Computed values

ZrHSeI (space group R3m) by r2SCAN+rVV10 => magnitude of the I quadrupole coupling constant 209 MHz, frequency of the uppermost I NQR line 62.6 MHz
ScHf2Fe (space group Cmcm) by r2SCAN => magnitude of the Hf quadrupole coupling constant 279 MHz, frequency of the uppermost Hf NQR line 58.6 MHz, electric field gradient Vzz at Fe 4.16 ×10²¹ V/m², iron electric field gradient (EFG) asymmetry parameter 0.17
KEuS2 (space group R-3m) by r2SCAN+rVV10 => magnitude of the S quadrupole coupling constant 2.55 MHz, frequency of the uppermost S NQR line 1.28 MHz
CaEu2V2O8 (space group R-3m) by r2SCAN => magnitude of the Eu quadrupole coupling constant 663 MHz, frequency of the uppermost Eu NQR line 199 MHz, electric field gradient Vzz at V -0.26 ×10²¹ V/m², vanadium electric field gradient (EFG) asymmetry parameter 0.00, magnitude of the V quadrupole coupling constant 0.330 MHz, frequency of the uppermost V NQR line 0.071 MHz
Sc4MgCuGa2 (space group R-3m) by r2SCAN => magnitude of the Cu quadrupole coupling constant 10.5 MHz, frequency of the uppermost Cu NQR line 5.24 MHz, electric field gradient Vzz at Ga 0.42 ×10²¹ V/m², gallium electric field gradient (EFG) asymmetry parameter 0.00, magnitude of the Ga quadrupole coupling constant 1.73 MHz, frequency of the uppermost Ga NQR line 0.864 MHz
Y8Pd2Cu (space group C2/m) by r2SCAN => magnitude of the Cu quadrupole coupling constant 6.69 MHz, frequency of the uppermost Cu NQR line 3.71 MHz
LaPdAg2 (space group Cmcm) by r2SCAN => magnitude of the Pd quadrupole coupling constant 216 MHz, frequency of the uppermost Pd NQR line 63.3 MHz, electric field gradient Vzz at Ag -1.35 ×10²¹ V/m², silver electric field gradient (EFG) asymmetry parameter 0.03
Cs2CoU3O12 (space group R-3m) by r2SCAN+U => magnitude of the Co quadrupole coupling constant 140 MHz, frequency of the uppermost Co NQR line 30.0 MHz
TaNiRhCu (space group I-4m2) by r2SCAN => magnitude of the Ni quadrupole coupling constant 3.32 MHz, frequency of the uppermost Ni NQR line 1.66 MHz, electric field gradient Vzz at Rh 0.63 ×10²¹ V/m², rhodium electric field gradient (EFG) asymmetry parameter 0.00, electric field gradient Vzz at Cu -3.35 ×10²¹ V/m², copper electric field gradient (EFG) asymmetry parameter 0.00
YMn2GeN (space group Cmcm) by r2SCAN => magnitude of the N quadrupole coupling constant 0.981 MHz, frequency of the uppermost N NQR line 0.806 MHz
LaAlGe (space group P-6m2) by r2SCAN => magnitude of the Al quadrupole coupling constant 3.16 MHz, frequency of the uppermost Al NQR line 0.948 MHz, electric field gradient Vzz at Ge -3.05 ×10²¹ V/m², germanium electric field gradient (EFG) asymmetry parameter 0.00, magnitude of the Ge quadrupole coupling constant 14.4 MHz, frequency of the uppermost Ge NQR line 2.41 MHz
Ir2MnGa (space group P4/mmm) by r2SCAN => magnitude of the Ga quadrupole coupling constant 8.34 MHz, frequency of the uppermost Ga NQR line 4.18 MHz
Zr5InSb3 (space group P6_3/mcm) by r2SCAN => magnitude of the Sb quadrupole coupling constant 25.6 MHz, frequency of the uppermost Sb NQR line 6.90 MHz
ZnInGa6 (space group Pmm2) by r2SCAN => magnitude of the In quadrupole coupling constant 84.3 MHz, frequency of the uppermost In NQR line 14.0 MHz
Zr4CuZn (space group I422) by r2SCAN => magnitude of the Cu quadrupole coupling constant 17.0 MHz, frequency of the uppermost Cu NQR line 8.52 MHz, electric field gradient Vzz at Zn 4.33 ×10²¹ V/m², zinc electric field gradient (EFG) asymmetry parameter 0.00, magnitude of the Zn quadrupole coupling constant 12.8 MHz, frequency of the uppermost Zn NQR line 3.83 MHz
LaZr2Zn (space group P4mm) by r2SCAN => magnitude of the Zn quadrupole coupling constant 5.65 MHz, frequency of the uppermost Zn NQR line 1.70 MHz
Cu2CrSiS4 (space group I-42m) by r2SCAN => magnitude of the S quadrupole coupling constant 14.8 MHz, frequency of the uppermost S NQR line 7.41 MHz
BiMg2MnO6 (space group Cmcm) by r2SCAN+U => magnitude of the Mg quadrupole coupling constant 8.15 MHz, frequency of the uppermost Mg NQR line 2.36 MHz, electric field gradient Vzz at Mn -0.72 ×10²¹ V/m², manganese electric field gradient (EFG) asymmetry parameter 0.38, magnitude of the Mn quadrupole coupling constant 5.78 MHz, frequency of the uppermost Mn NQR line 1.69 MHz
Ba2Cu2RhF12 (space group P-1) by r2SCAN+U => magnitude of the Cu quadrupole coupling constant 98.9 MHz, frequency of the uppermost Cu NQR line 56.0 MHz, electric field gradient Vzz at Rh -18.9 ×10²¹ V/m², rhodium electric field gradient (EFG) asymmetry parameter 0.15
RbMgAuSe2 (space group Cmme) by r2SCAN+rVV10 => magnitude of the Mg quadrupole coupling constant 6.40 MHz, frequency of the uppermost Mg NQR line 1.91 MHz, electric field gradient Vzz at Se 17.7 ×10²¹ V/m², selenium electric field gradient (EFG) asymmetry parameter 0.32
La2MgRh4Ge3 (space group P-4m2) by r2SCAN => magnitude of the Mg quadrupole coupling constant 1.30 MHz, frequency of the uppermost Mg NQR line 0.389 MHz
NaRuF6 (space group R-3) by r2SCAN => magnitude of the Ru quadrupole coupling constant 4.96 MHz, frequency of the uppermost Ru NQR line 1.49 MHz, electric field gradient Vzz at F 14.1 ×10²¹ V/m², fluorine electric field gradient (EFG) asymmetry parameter 0.04
Sr2DyCu2GaO7 (space group Ima2) by r2SCAN+U => magnitude of the Cu quadrupole coupling constant 50.9 MHz, frequency of the uppermost Cu NQR line 25.5 MHz, electric field gradient Vzz at Ga -9.31 ×10²¹ V/m², gallium electric field gradient (EFG) asymmetry parameter 0.20, magnitude of the Ga quadrupole coupling constant 38.5 MHz, frequency of the uppermost Ga NQR line 19.4 MHz
NaGaTeO5 (space group C2/c) by r2SCAN => magnitude of the Ga quadrupole coupling constant 10.8 MHz, frequency of the uppermost Ga NQR line 5.74 MHz, electric field gradient Vzz at Te 11.7 ×10²¹ V/m², tellurium electric field gradient (EFG) asymmetry parameter 0.34
Cu2IBr (space group I-42d) by r2SCAN+rVV10 => magnitude of the I quadrupole coupling constant 37.4 MHz, frequency of the uppermost I NQR line 11.2 MHz, electric field gradient Vzz at Br 2.30 ×10²¹ V/m², bromine electric field gradient (EFG) asymmetry parameter 0.00, magnitude of the Br quadrupole coupling constant 17.2 MHz, frequency of the uppermost Br NQR line 8.60 MHz
Cu3ReCl2F6 (space group C2/m) by r2SCAN+rVV10 => magnitude of the Cl quadrupole coupling constant 18.6 MHz, frequency of the uppermost Cl NQR line 9.68 MHz
Sr2PdPt3Sb4 (space group P-4m2) by r2SCAN => magnitude of the Pd quadrupole coupling constant 2.32 MHz, frequency of the uppermost Pd NQR line 0.697 MHz
Na3ScCr2S6 (space group C2/m) by r2SCAN => magnitude of the Cr quadrupole coupling constant 0.208 MHz, frequency of the uppermost Cr NQR line 0.116 MHz
K2ThCl6 (space group P2_1/c) by r2SCAN+rVV10 => magnitude of the Th quadrupole coupling constant 398 MHz, frequency of the uppermost Th NQR line 108 MHz
LiTl2MgCl5 (space group Cmc2_1) by r2SCAN+rVV10 => magnitude of the Mg quadrupole coupling constant 3.11 MHz, frequency of the uppermost Mg NQR line 0.830 MHz
Sr2Al3Ge (space group R-3m) by r2SCAN => magnitude of the Al quadrupole coupling constant 7.21 MHz, frequency of the uppermost Al NQR line 2.03 MHz, electric field gradient Vzz at Ge 9.27 ×10²¹ V/m², germanium electric field gradient (EFG) asymmetry parameter 0.00, magnitude of the Ge quadrupole coupling constant 43.9 MHz, frequency of the uppermost Ge NQR line 7.32 MHz
Zr6In2Al (space group P-62m) by r2SCAN => magnitude of the Al quadrupole coupling constant 3.73 MHz, frequency of the uppermost Al NQR line 1.12 MHz